DFT results

Y$_3$As$_2$Bi [P-3m1], P3m1-ordered, unlike-pair fraction 17%
functional: DFT-HSE06
remark: doubtful: it includes the strain energy of another functional's geometry
formation energy: -1.58 eV per atom

Mn$_3$AsCl$_2$Br [Pm], (010) biaxial strain, ε = -1.5%
functional: DFT-PBEsol
density of states within about 0.2 eV of the Fermi level: 0.642 states/eV per atom
spin polarisation near the Fermi level: -87.45 %
largest spin moment on one atom: 4.299 μB

MoH$_3$F$_3$ [R3m]
functional: rMS-RPBEl
hole mass (harmonic mean over directions): 1.537 m_e

1T-PtS2 [P-3m1], +3% biaxial strain in the (10-10) plane
functional: LMBJ
mean electron effective mass: 0.42 electron masses

La$_2$Pd$_3$CuGa$_4$ [P-4m2]
functional: rMS-RPBEl
remark: doubtful
density of states within about 0.2 eV of the Fermi level: 0.613 states/eV per atom

C$_6$H$_{11}$NO$_5$ [P1], 2 GPa
functional: HSE06+D3
calculated smallest direct gap: 6.692 eV

MgCl$_2$, nanosheet, +0.5% equibiaxial in-plane strain
functional: DFT-PBEsol
mean electron effective mass: 0.39 electron masses

NaCdAsO$_4$ [I-4]
functional: HSEsol
mean electron effective mass: 0.44 electron masses

Ti$_2$WAl$_2$ [C2/m]
functional: rSCAN
remark: doubtful: it includes the strain energy of another functional's geometry
formation energy: -0.27 eV per atom

PbTiTeO$_6$ [P-6c2]
functional: MACE-MPA-0 (machine-learned potential)
volume: 14.7 Å³ per atom

Sr$_2$Bi$_2$S$_7$ [Imma], 4 GPa
functional: DFT-PBEsol
calculated band gap: 0.00 eV

Al$_6$P$_3$AsSb$_2$ [P3m1]
functional: evGW@r2SCAN
calculated band gap: 1.17 eV

BaMg$_2$Au$_2$ [I4/mmm]
functional: PET-OMAD-S (machine-learned potential)
formation energy: -0.58 eV per atom

Co2NiCu2 [R-3m]
functional: SevenNet-0 (machine-learned potential)
lowest optical phonon at the zone centre (negative if imaginary): 48.82 cm⁻¹

CoSnO$_3$ [R-3], -3% strain along [0001], no Poisson relaxation
functional: DFT (LDA)
net magnetic moment: 0.60 μB per atom

ordered Sc$_{0.2}$In$_{0.4}$Ga$_{0.4}$N [R3m]
functional: PET-OMat-S (machine-learned potential)
remark: without LO-TO splitting
highest zone-center phonon frequency: 648 cm⁻¹

AlMn [P4/mmm]
functional: DFT-PBEsol
remark: not the ground state
volume: 12.4 Å³ per atom

RbLiZnTe2 [I-4m2], on the lattice of KLiZnTe2
functional: DFT-r2SCAN
calculated smallest direct gap: 2.177 eV

Ga$_4$AlBAs$_6$ [P3m1], (11-20) biaxial strain, ε = +1%
functional: DFT-HSE06
strain normal to the (11-20) plane: -0.574 %

TaFe4Hg [F-43m]
functional: DFT (LDA)
density of states within about 0.2 eV of the Fermi level: 0.874 states/eV per atom
spin polarisation near the Fermi level: -24.46 %
largest spin moment on one atom: 1.453 μB

Ti$_6$In$_2$O [Fm-3m]
functional: MS-B86bl
volume: 16.2 Å³ per atom

Cu$_2$MnF$_6$ [C2/m]
functional: DFT-PBEsol
density of states within about 0.2 eV of the Fermi level: 0.412 states/eV per atom
spin polarisation near the Fermi level: 100 %
largest spin moment on one atom: 3.380 μB

Co$_7$Fe [Imm2]
functional: MACE-MPA-0 (machine-learned potential)
remark: without LO-TO splitting
highest zone-center phonon frequency: 230 cm⁻¹

YNi$_3$B$_2$ [P6/mmm], fixed YRh$_3$B$_2$ cell
functional: DFT-HSE06
calculated band gap: 0.00 eV